DFT results

Ba3(BO3)P in P63/mmc, (10-10) surface, ending in 2 O over Ba2B, from the bulk band edges by r2SCAN → E_vac − E_CBM 0.57 eV
lapieite (CuNiSbS3), Cu vacancy (V_Cu) by HSE06 → acceptor ionization energy (0/−) 0.02 eV, (0/−) level's depth below the conduction band minimum 1.40 eV